[r2SCAN+D3(BJ)+SOC] AcFBrI (space group R3m), sheet, 3 layers: hole effective mass (harmonic mean over directions) = 0.669 m0
[DFT (PBEsol)] Ba2HfZrF12 (space group C222) (remark: doubtful): hole effective mass (harmonic mean over directions) = 1.782 m0
[mBJ] Sn2HfBaO7 (space group #5): hole effective mass (harmonic mean over directions) = 2.391 m0
[r2SCAN meta-GGA] Ga4AlIn3As6Sb2 (space group Cm) (remark: doubtful: the gap is so narrow that the bands may be inverted): hole effective mass (harmonic mean over directions) = 0.175 m0